{"compound": "orthorhombic CaCo5Zn7", "space_group": "Imm2", "method": "r²SCAN", "average QTAIM atomic volume of Ca [Å^3]": 12.5, "average QTAIM atomic volume of Co [Å^3]": 13.5, "average QTAIM atomic volume of Zn [Å^3]": 14.3}
{"compound": "Mg2Ni3In3", "space_group": "P63/mcm", "method": "r²SCAN", "average Mg Bader charge [e]": 1.55, "average Ni Bader charge [e]": -1.11, "average In Bader charge [e]": 0.08}
{"compound": "Mn(O2)F4", "space_group": "P-1", "method": "r2SCAN+rVV10", "stiffness matrix element C24 [GPa]": 3.0, "stiffness matrix element C25 [GPa]": -0.9, "stiffness matrix element C26 [GPa]": -1.4, "stiffness matrix element C34 [GPa]": -2.5, "stiffness matrix element C35 [GPa]": 0.1, "stiffness matrix element C36 [GPa]": 1.4}
{"compound": "KCu4Se3", "space_group": "P4/mmm", "method": "r²SCAN", "average K Bader charge [e]": 0.82, "average Cu Bader charge [e]": 0.41, "average Se Bader charge [e]": -0.82}
{"compound": "hexagonal ZrPtP", "space_group": "P-6m2", "method": "r²SCAN", "Zr 4d projected DOS at the Fermi level (states/eV per Zr atom)": 1.23, "Pt 5d projected DOS at the Fermi level (states/eV per Pt atom)": 0.22, "P 3p projected DOS at the Fermi level (states/eV per P atom)": 0.084}
{"compound": "tetragonal Cu2PdSiTe4", "space_group": "I-42m", "method": "r2SCAN+rVV10", "plasma frequency [eV]": 2.96, "rms electron group velocity at EF [×10⁵ m/s]": 3.95, "ρ0λ product [×10⁻¹⁶ Ω m²]": 25.0, "ħω_p,min [eV]": 2.91, "largest principal value of ωp [eV]": 2.98, "resistivity scaling figure of merit ρλ for the best axis [×10⁻¹⁶ Ω m²]": 24.9}
{"compound": "tetragonal Mo8Ru", "space_group": "I4/mmm", "method": "r²SCAN", "bulk modulus B [GPa]": 277}
{"compound": "C16H24CoKO10", "space_group": "R3", "method": "r2SCAN+rVV10", "stiffness matrix element C11 [GPa]": 19.0, "stiffness matrix element C12 [GPa]": 8.3, "stiffness matrix element C13 [GPa]": 8.0, "stiffness matrix element C33 [GPa]": 17.3, "stiffness matrix element C44 [GPa]": 2.2, "stiffness matrix element C14 [GPa]": -0.1}
{"compound": "orthorhombic Cu6Zn6Sn", "space_group": "Immm", "system": "119Sn nuclear gamma resonance (NGR) spectrum", "method": "r²SCAN", "Sn isomer shift relative to CaSnO3 or SnO2 [mm/s]": 2.44, "nuclear quadrupole splitting of Sn [mm/s]": -0.22, "tin electric field gradient (Vzz) [×10²¹ V/m²]": 2.66, "η of the EFG at Sn": 0.27}
{"compound": "orthorhombic Nb4AlC2", "space_group": "Cmcm", "method": "r²SCAN", "DOS at EF [per eV per atom]": 0.41}
{"compound": "tetragonal Nb14MoZn", "space_group": "P4/mmm", "method": "r²SCAN", "shear modulus G [GPa]": 24.6, "Young's modulus of elasticity [GPa]": 70.5, "Poisson's ratio": 0.43, "crystal density [g/cm3]": 8.59, "bulk modulus under hydrostatic loading [GPa]": 175, "universal elastic anisotropy index": 4.1}
{"compound": "tetragonal Nb5Mo3", "space_group": "P4/mmm", "method": "r²SCAN", "Nb 4d projected DOS at the Fermi level (states/eV per Nb atom)": 0.55, "Mo 4d projected DOS at the Fermi level (states/eV per Mo atom)": 0.60}
{"compound": "rhombohedral Rb4Tb3NpS8", "space_group": "R-3m", "method": "r2SCAN+rVV10", "mn* parallel to the (001) plane [m_0]": 0.48, "electron m* (∥ c) [m_0]": 0.72}
{"compound": "CaSc2Cu9", "space_group": "R-3m", "method": "r²SCAN", "shortest Cu–Cu distance [angstrom]": 2.46, "Sc–Cu nearest-neighbor distance [angstrom]": 2.89, "Ca–Cu nearest-neighbor distance [angstrom]": 2.90}
{"compound": "C12H10N2O4S", "space_group": "P-1", "method": "r2SCAN+rVV10", "formation energy from the elements [eV atom⁻¹]": -0.14}
{"compound": "Ni3Si2", "space_group": "Fdd2", "method": "r²SCAN", "average QTAIM atomic volume of Ni [Å^3]": 10.7, "average QTAIM atomic volume of Si [Å^3]": 10.7}
{"compound": "triclinic C5H5N9O6", "space_group": "P-1", "method": "r2SCAN+rVV10", "N 2p orbital occupancy per atom": 2.9, "occupied N 2p band center relative to the valence band maximum [eV]": -5.14}
{"compound": "orthorhombic BaCeAuTeSe2", "space_group": "Cmcm", "method": "r2SCAN+rVV10", "occupied Au 5d band center relative to the valence band maximum [eV]": -4.48, "Te 5s orbital occupancy per atom": 1.7, "occupied Te 5s band center relative to the valence band maximum [eV]": -11.49, "Te 5p orbital occupancy per atom": 4.7, "occupied Te 5p band center relative to the valence band maximum [eV]": -2.96, "Se 4p orbital occupancy per atom": 4.9}
{"compound": "trigonal Sc3RhIr2", "space_group": "P-3m1", "method": "r²SCAN", "stiffness matrix element C11 [GPa]": 269, "stiffness matrix element C12 [GPa]": 123, "stiffness matrix element C13 [GPa]": 118, "stiffness matrix element C33 [GPa]": 275, "stiffness matrix element C44 [GPa]": 66.4, "stiffness matrix element C14 [GPa]": -7.5}
{"compound": "rhombohedral Sc4MgRh2", "space_group": "R-3m", "method": "r²SCAN", "V/N [Å³ per atom]": 20.0}
{"compound": "orthorhombic ScMg5Pt6", "space_group": "Cmmm", "method": "r²SCAN", "Mg–Pt nearest-neighbor distance [angstrom]": 2.72, "Sc–Pt nearest-neighbor distance [angstrom]": 2.75}
{"compound": "monoclinic Cs8Ni3O8", "space_group": "C2/m", "method": "r2SCAN+U+rVV10", "E_hull [meV/atom]": 19, "crystal density [g/cm3]": 4.65}
{"compound": "BaSrSi4", "space_group": "Pnma", "method": "r2SCAN+SOC", "valence-band spin-splitting energy [meV]": 0.00, "valence-band spin-splitting constant [eV Å]": 0.00, "conduction band spin-splitting energy [meV]": 0.00, "CB spin-splitting coefficient α [eV Å]": 0.00}
{"compound": "trigonal Ti2Rh3Zn", "space_group": "P-3m1", "method": "r²SCAN", "unscreened intraband plasma energy [eV]": 2.62, "lowest plasmon frequency [eV]": 12.92, "solar absorptivity of the opaque material [%]": 47, "light transmittance τv of a 10 nm layer [%]": 21, "hyperbolic bandwidth [eV]": 0.00, "interband ε2 averaged over 800–2500 nm": 29}